Calculated properties

Calculations on a wolframite InO4Ta(010) slab with r2SCAN meta-GGA yield an ionization potential of 7.30 eV. Calculations on the (0001) surface of Ca3(BO3)2 (R-3c) with r2SCAN meta-GGA yield an ionization potential of 5.46 eV. Calculations on a ternary skutterudite Ge3Rh2S3(10-11) slab (R-3, #148) with r2SCAN meta-GGA yield an ionization potential of 4.93 eV. Calculations on a Ba4C2CuLiO10(101) slab (I-42m, #121) with r2SCAN meta-GGA yield an ionization potential of 3.93 eV. Calculations on an AgN2P(100) slab (I-42d, #122) with r2SCAN meta-GGA yield an ionization potential of 5.48 eV. Calculations on a Ca2Ga2S3Se2(0001) slab (P-3m1, #164) with r2SCAN+rVV10 yield an ionization potential of 5.88 eV. With r2SCAN meta-GGA, we obtain for the (110) surface of Cu3NbO4 (copper niobium oxide) (I-42m, #121) an ionization potential of 5.55 eV. Calculations on the (112) surface of InAlBi2 (P-4m2) with r2SCAN+rVV10 yield an ionization potential of 4.42 eV. Calculations on a pyrochlore In2Mn2O7(211) slab with r2SCAN meta-GGA yield an ionization potential of 5.75 eV. With r2SCAN meta-GGA, we obtain for a Cr2O4Si(111) slab (Fddd, #70) an ionization potential of 3.99 eV. With r2SCAN meta-GGA, we obtain for the (111) surface of LaAuO3 (lanthanum gold oxide) (C2/m, #12) an ionization potential of 5.76 eV. Calculations on a K3NbO8(101) slab (I-42m, #121) with r2SCAN meta-GGA yield an ionization potential of 4.09 eV. Calculations on a GaPSZn(11-20) slab (R3m, #160) with r2SCAN meta-GGA yield an ionization potential of 5.88 eV. With r2SCAN meta-GGA, we obtain for the (130) surface of CsLu2Cu3Se5 (cesium lutetium copper selenide) (Cmcm, #63) an ionization potential of 4.18 eV. Measurements on Nb2O5 (phase not stated) find an ionisation energy of 7.79 eV. Calculations on a B-Nb2O5(111) slab (C2/c, #15) with r2SCAN meta-GGA yield an ionization potential of 7.66 eV. Calculations on a MnO3Si clinopyroxene(110) slab with r2SCAN+U yield an ionization potential of 6.14 eV.